Calculated properties

crystal & symmetry & system & method & remark & result \\
\hline
(10-10) face of AlN whose topmost Al atoms each carry one NH2 and whose topmost N atoms each carry one H & - & band of the C-C stretch of CH3 bonded to C (mixed with the N-C stretch of CH2 bonded to C and N; rock of CH3 bonded to C; the lower in wavenumber of 2 such; 3 modes per cell) at the reacting site after the step N-H* + Hf(NEtMe)4 → N-Hf(NEtMe)3* + HNEtMe, 0.9 nm² cell & DFT (PBEsol) & the product may have lower forms & average bond length for the stretching mode 1.524 Å \\
Sn in place of one Ti atom 0.2 Å below the TiN(100) surface & - & Sn relaxes off the site & rev-vdW-DF2 & this method missed its lab check on pure metals & E_f(Sn_Ti) with μ_Sn from solid α-Sn and μ_Ti from solid Ti 3.39 eV; seg. energy (ref. like site at depth 4.2 Å, negative favors this site) -3.67 eV \\
gaseous SiFBr2 & - & name: dibromofluorosilyl radical & binary-encounter-Bethe (BEB) theory on G0W0 levels//ωB97X-D3(BJ) & not checked against measurements & total electron impact ionisation cross-section at 70 eV 12.0 Å²; total electron impact ionisation cross-section at 100 eV 11.4 Å²; total electron impact ionisation cross-section at 200 eV 8.85 Å²; total electron impact ionisation cross-section at 500 eV 5.11 Å²; total electron impact ionisation cross-section at 1000 eV 3.07 Å² \\
O vacancy with extra NH, near the a-HfO2/a-In2O3 interface & - & 2.4 Å into the amorphous In2O3 from interface 1 & TASK & one site in one model; a metastable level in HSE06; the glass itself may hold the carrier; the passivant doesn't stay bonded at the defect; includes a wider rearrangement of the stack; the same calculation in HSE06 missed its lab check & (+4/+3) charge transition level above the a-In2O3 VBM 0.67 eV \\
reaction Ir(EtCp)(cod)* + O* → Ir(cyclo[CCH2CH2CHCHCH2CH2CH])(EtCp)* + OH* on Ir(211) precovered with 7.7 O per nm² & - & 1.82 nm² cell, cod: 1,5-cyclooctadiene & harmonic transition-state theory on r2SCAN+rVV10//rev-vdW-DF2 & the same calculation in rev-vdW-DF2 missed its lab check on clean surfaces' barriers; may be too fast, as any rise to the separated fragments isn't counted & lg(kf/s⁻¹) at 200 °C, site-normalised, unit coverages -1.1; lg(kf/s⁻¹) at 300 °C, site-normalised, unit coverages 1.4; lg(kf/s⁻¹) at 400 °C, site-normalised, unit coverages 3.2 \\
reaction Ru(chd)(CO)3* → Ru(chd)(CO)2* + CO* on Ru(10-15) precovered with 1.2 chd per nm² & - & 1.69 nm² cell, chd: 1,3-cyclohexadiene & r2SCAN+rVV10//rev-vdW-DF2 & the same calculation in rev-vdW-DF2 missed its lab check on clean surfaces' barriers; an adsorbed state may be short-lived & activation barrier relative to the adsorbed reactant 0.02 eV \\
amorphous ZrO2 film on amorphous Al2O3 & - & Al atom (bonded to 3 O at 1.81 to 1.82 Å and 1 Zr at 2.89 Å; 1.6 Å from the defect's centre; 1.2 Å into the amorphous Al2O3 from the interface) at an O vacancy (charge 0; 0.5 Å into the amorphous Al2O3 from the interface) in a stack & r2SCAN ΔSCF on HSE06 geometries & atoms' shifts narrowly missed their lab check; one small model of the interface; the frozen core made Al's shifts 12% off in test molecules & ΔBE (Al 2p, same atom, with defect minus without) -1.23 eV \\
amorphous 2:1:2 indium-gallium-zinc oxide & - & O atom (bonded to 2 In and 1 Zn; 2.94 Å from the defect) at an O vacancy (charge +2; the missing O was bonded to 1 In, 1 Ga and 2 Zn; nearest metals Ga at 2.1 Å, Zn at 2.4 Å, In at 2.6 Å, Zn at 2.8 Å and In at 3.1 Å) & LAK on r2SCAN geometries & such values missed their lab check; a learned potential made the glass; includes a lasting rearrangement of the glass & C_Q(¹⁷O) 4.39 MHz \\
the gas-phase insertion Al(CH3)2Cl + SiHCl → Al(SiHClCH3)(CH3)Cl & - & - & ωB97X-D3(BJ) & - & 298 K reaction entropy at 1 bar -159.1 J/(mol K); reaction zero-point energy change ΔE_ZPE 13.2 kJ mol⁻¹ \\
m-ZrO2 & - & C(O)-Ge(Zr), charge +2, at a 3-fold site of O, C1 symmetry, local vibrational mode: the 2nd highest of 2 & r2SCAN meta-GGA & its lab check passed, but had no case like this & Δω_harm (¹²C→¹³C at defect C) -32.8 1/cm; harmonic isotopic shift on replacing ¹⁶O with ¹⁸O at a site 1.29 Å from the defect's C -21.1 1/cm \\
V_N–F pair near the Al2O3/GaN(0001) heterointerface & - & 6.2 Å into the GaN from interface 2, the N face, (000-1), of GaN against Al2O3 & HSE06 hybrid DFT & one site in one model & total spin magnetization in charge state +1 1 μ_B; nearest-neighbour distance of the F atom (F–Ga), q = +1 2.026 Å; IAO partial charge on F (charge state +1) -0.42 e; max. Hirshfeld spin per atom (Ga, q = +1) 0.34 μ_B \\
amorphous 1:2:1 indium-gallium-zinc oxide & - & O atom (bonded to 2 Ga and 1 Zn; 3.39 Å from the defect) at an O vacancy (charge +2; the missing O was bonded to 1 In, 1 Ga and 2 Zn; nearest metals Ga at 2.5 Å, In at 2.6 Å, Zn at 2.6 Å, Zn at 3.4 Å and Ga at 3.5 Å) & LAK on r2SCAN geometries & such values missed their lab check; a learned potential made the glass & C_Q(¹⁷O) 5.55 MHz \\
La2Si2O7 (amorphous) & - & one H2O molecule, at one cell's bottleneck, in a ring of 3 La, 1 Si and 4 O atoms, centred 1.66 Å from the nearest atom of the undisturbed glass, closest contact H to O 1.40 Å & r2SCAN on r2SCAN+rVV10 geometries & not checked against measurements; a learned potential made the glass; bonds of the glass change; for the intact gas, which may also react with the glass; a lower site may be missing & migration energy Em (deepest site to the peak of the lowest-barrier path across the glass) 1.70 eV \\
hexagonal GaN & - & B(Ga)-F(i), charge -1, C3v symmetry, local vibrational mode: the 5th highest of 7, 2-fold degenerate & r2SCAN meta-GGA & may lie within the host's longitudinal optical band & change in harmonic wavenumber when the defect's boron-11 atom is replaced by boron-10 16.0 1/cm \\
β-Si3N4(0001) functionalized with NH2 at 6.0/nm² and NH at 6.0/nm² & - & band of the twist of CH2 bonded to two C (mixed with the rock of CH3 bonded to C; bend of CH bonded to two C and Ru; one mode per cell) at the reacting site after the step N-H* + Ru(EtCp)(dmpd) → N-Ru(EtCp)* + Hdmpd (dmpd = 2,4-dimethylpentadienyl), 1.5 nm² cell & DFT (PBEsol) & not checked against measurements; the product may have lower forms & IR intensity per cell from the dynamic dipole normal to the surface 1.1 km/mol \\
N impurity in the Σ19 (116)[1-10] symmetric tilt boundary of bcc tungsten & - & interstitial, 3.23 solute atoms per nm² & LAK + Landauer transport & the same calculation in r2SCAN missed its lab check on pure metals' clean boundaries; the functionals differ widely on the added resistance; may not be converged & excess specific resistance relative to the clean boundary -0.23 fΩ m²; RA product 1.34 fΩ m²; mean electron reflectance 50.9 %; Landauer conductance divided by cross-sectional area 0.3795 ×10¹⁵ S/m² \\
bare rutile TiO2(110) & - & ordered monolayer of the alcohol C18H38O (R-OH → RO* + H*, R = octadecyl, H* on a surface anion), 2.61 molecules per nm², 1 per cell & BEEF-vdW on rev-vdW-DF2 geometries & this kind of calculation missed its lab check; sensitive to the slab's thickness; such changes were mostly too negative & surface-dipole contribution to the work function change on coating (vacuum-level step, no band bending) -1.23 eV \\
gas-phase abstraction Ti(CH3)2Cp2 + Cl → Ti(CH2)(CH3)Cp2 + HCl & - & - & PBE0-D3(BJ)//ωB97X-D3(BJ) & the same calculation in ωB97M-V missed its lab check on activation energies; the saddle lies below the separated products & ΔH‡ (298 K, doublet path, vs. separated reactants) -75.3 kJ mol⁻¹ \\
Si & Fd-3m & Se on Si's site at the perfect screw dislocation, Burgers vector 1/2⟨110⟩, line along ⟨110⟩, core structure: glide set, reconstructed with a double period, one defect per 15.4 Å of line & r2SCAN meta-GGA & - & d_min(Se–X) in bulk, X = any neighboring atom, charge state +1 2.54 Å; Löwdin atomic charge on Se in the bulk (q = +1) 0.04 e; local magnetic moment of Se in the bulk host, charge state +1 (Hirshfeld partitioning) 0.05 μ_B \\
PtSSe (S-Pt-Se from the bottom) on HfS2 bilayer midway between AbC AbC and AbC BcA stacking & - & sites lettered from the bottom, anions in capitals, strained to a common lattice & optB86b-vdW & not checked against measurements; sensitive to the choice of valence shells & E_rel (reference: AbC AbC stacking) 32.50 meV per unit cell; spacing of the atomic planes bounding the van der Waals gap 3.036 Å \\
interstitial H in the subsurface of Si/Ti-terminated TiSi(210) & - & axes b < c < a, 1.0 H atoms/nm², most stable site 2.15 to 4.3 Å deep & BEEF-vdW on rescaled rev-vdW-DF2 geometries & the same calculation in rev-vdW-DF2 missed its lab check on pure metals & absorption energy of H relative to ½ H2(g) (negative = exothermic) 0.29 eV; energy with respect to surface-adsorbed H 0.37 eV \\
In vacancy in the interfacial region between Al2O3 and the As-terminated In0.5Ga0.5As(001) substrate & - & 2.3 Å into the In0.5Ga0.5As from interface 2, the lower As-terminated (001) face of In0.5Ga0.5As against Al2O3, at a site bonded to 4 As & HISS & one site in one model; a metastable level in HSE06; the defect moves or rebonds away from this site; includes a wider rearrangement of the stack; the same calculation in HSE06 missed its lab check & thermodynamic charge-state transition energy (-1/-2) from the valence band top of In0.5Ga0.5As 0.42 eV \\
MgSiO3 (amorphous) & - & reaction Si-O + HCl → Si-Cl + H-O of one molecule with one Si-O bond, at one 1.57 Å bond picked for a low transition state, with the attacked Si bonded to 4 O, and the leaving O to 1 Si and 1 Mg at an angle of 117° to the bond & PBE0-D3(BJ) on r2SCAN+rVV10 geometries & the same calculation in r2SCAN+rVV10 missed its lab check on reaction energies; a learned potential made the glass; other bonds change too; the search is unsure in glasses with a metal; the molecule splits at another bond first; the attacked bond doesn't fully break & energy of the product minus that of the free molecule plus the empty glass 1.02 eV \\
monoclinic Ga2O3 & - & Zr(Ga)-V(Ga), on the Ga site with 4 O neighbours at a mean 1.84 Å and the Ga site with 6 O neighbours at a mean 2.00 Å, net spin 1 μB at charge -1 and 0 μB at charge -2, in a metastable form at charge -1 and -2 & DD-r2SCAN + one-dimensional multiphonon theory with HSE06 coupling & one charge is never the lowest (negative U); such values missed their lab check badly, and real capture can be far faster & direct multiphonon electron capture cross-section at 300 K, charge state -1 1.3e-20 cm² \\